Computed values

solid Mn(C5H5)(C3H4)(CO)2 (C3H4 has SMILES C=C=C) (molecular solid crystallizing in P21/c, primitive cell containing 8 formula units) was studied in PBE0-D4//rev-vdW-DF2 (remark: the same calculation in rev-vdW-DF2 missed its lab check on differences between like compounds), where its electronic sublimation energy (no vibrational corrections) equals 79.8 kJ/mol, its heat of sublimation at 298 K (approximated as static energy − 2RT) equals 74.9 kJ/mol and its D4 dispersion correction to the static sublimation energy equals 82.4 kJ/mol.
SiCl4 adsorbed on Si-terminated CoSi2(111) precovered with 3.4 acac per nm² (1.49 nm² cell, acac: acetylacetonate) was studied in RPBE//rev-vdW-DF2 (remark: the same calculation in rev-vdW-DF2 missed its lab check on clean surfaces; the surface itself rearranges; the layer rearranges into a lower form than its reference; the layer has a lower arrangement that the search missed), where its E_ads (negative if bound) equals 0.18 eV.